the sodium phosphide Na₂P₃ (#69) was studied in r²SCAN shifted to the HSE06 gap, where its RI at 589 nm (along a) equals 3.08, its index of refraction along b at a wavelength of 589 nm equals 2.46 and its index of refraction along c at a wavelength of 589 nm equals 3.81.

Within r²SCAN shifted to the HSE06 gap, La₂CuSbS₅ (#46) is found to have a RI at 589 nm (along a) of 3.48, an index of refraction along b at a wavelength of 589 nm of 3.33 and an index of refraction along c at a wavelength of 589 nm of 3.28.

Within r²SCAN+rVV10 shifted to the HSE06 gap, NaPb₂ICl₄ (#12) is found to have a refractive index at 589 nm at 23° to the c axis of 2.13, an index of refraction along b at a wavelength of 589 nm of 2.36 and a refractive index at 589 nm in a direction 44° from the a axis of 2.44.

the thallium mercury chromium fluoride TlHgCrF₆ (#149) was studied in r²SCAN+U shifted to the HSE06 gap, where its real part of the refractive index at 589 nm with the electric field perpendicular to c equals 1.68 and its index of refraction along c at a wavelength of 589 nm equals 1.63.

Within r²SCAN shifted to the HSE06 gap, BaZnAs2O7 (P21/c) is found to have a refractive index at 589 nm approximately along c* of 1.75, an index of refraction along b at a wavelength of 589 nm of 1.76 and a refractive index at 589 nm in a direction 8° from the a axis of 1.77.

Within r²SCAN+rVV10 shifted to the HSE06 gap, the cesium silver technetium chloride CsAgTcCl₆ (#163) is found to have a real part of the refractive index at 589 nm with the electric field perpendicular to c of 1.98 and an index of refraction along c at a wavelength of 589 nm of 1.84.

the calcium magnesium selenide Ca₂MgSe₃ (#71) was studied in r²SCAN shifted to the HSE06 gap, where its RI at 589 nm (along a) equals 2.46, its index of refraction along b at a wavelength of 589 nm equals 2.46 and its index of refraction along c at a wavelength of 589 nm equals 2.47.

Within r²SCAN shifted to the HSE06 gap, Ca3ScRhO6 (R-3c) is found to have a real part of the refractive index at 589 nm with the electric field perpendicular to c of 2.06 and an index of refraction along c at a wavelength of 589 nm of 2.23.

Within r²SCAN shifted to the HSE06 gap with spin–orbit coupling, BiO(NO₃) (#54) is found to have a RI at 589 nm (along a) of 2.21, an index of refraction along b at a wavelength of 589 nm of 2.32 and an index of refraction along c at a wavelength of 589 nm of 2.21.

Within r²SCAN shifted to the HSE06 gap, the yttrium bismuth iridium oxide Y₂BiIrO₈ (#65) is found to have a RI at 589 nm (along a) of 2.85, an index of refraction along b at a wavelength of 589 nm of 2.34 and an index of refraction along c at a wavelength of 589 nm of 3.21.

Cs₄AgI₂Cl (#10) was studied in r²SCAN+rVV10 shifted to the HSE06 gap, where its refractive index at 589 nm in a direction 13° from the a axis equals 1.95, its refractive index at 589 nm at 32° to the c axis equals 1.96 and its index of refraction along b at a wavelength of 589 nm equals 2.01.

Ca₆As₂PN (#14) was studied in r²SCAN+rVV10 shifted to the HSE06 gap, where its refractive index at 589 nm in a direction 59° from the a axis equals 3.20, its refractive index at 589 nm at 24° to the c axis equals 3.27 and its index of refraction along b at a wavelength of 589 nm equals 3.41.